{"formula": "LaLiMg2", "sg": "Cmcm", "xc": "isotropic Eliashberg theory in r2SCAN", "isotropic Eliashberg Tc (r2SCAN) [K]": 0.5}